An O atom (bonded to 3 In; 3.97 Å from the defect) at interstitial H (charge -1; as a hydroxyl; nearest metals Zn at 2.4 Å, In at 2.6 Å, In at 3.0 Å, Ga at 3.2 Å and Ga at 3.2 Å) in low-density amorphous InGaZnO4 (5.24 g/cm³) was studied in HSE06 on r2SCAN geometries (remark: such values missed their lab check; a learned potential made the glass; metals trap two of the electrons, and in HSE06 such forms are almost never as stable as charge +1; includes a lasting rearrangement of the glass), where its ¹⁷O C_Q equals 5.84 MHz.